{"formula": "Ru-for-Al substitution at the Σ5 (310)[001] symmetric tilt grain boundary in NiAl of CsCl type", "case": "solute at the Al site with the most free volume, 1 atom per 0.78 nm²", "xc": "r²SCAN", "remark": "not checked against measurements", "segregation energy relative to a substitutional site in bulk NiAl (negative = favorable segregation) [eV]": -0.52}
{"formula": "Ti substituting for Al at the coincidence interface of NiAl(110) with O-terminated α-quartz SiO2(0001)", "case": "one solute atom per 1.74 nm², matched at 15:8 surface cells, rotated by 30°, SiO2 strained by 2.9% and 0.8%", "xc": "RPBE", "remark": "not checked against measurements; an idealized interface, with no sites tried inside the SiO2; the partner has distorted", "E_seg at the most stable segregation site, relative to a substitutional site in bulk NiAl (negative if bound) [eV]": -0.89}
{"formula": "Cl substituting for Al at the coincidence interface of NiAl(110) with Ru(0001)", "case": "one solute atom per 0.93 nm², matched at 8:15 surface cells, rotated by 30°, Ru strained by -0.2% and -2.2%", "xc": "r²SCAN", "remark": "not checked against measurements; an idealized interface, with no sites tried inside the Ru", "E_seg at the most stable segregation site, relative to a substitutional site in bulk NiAl (negative if bound) [eV]": -0.82}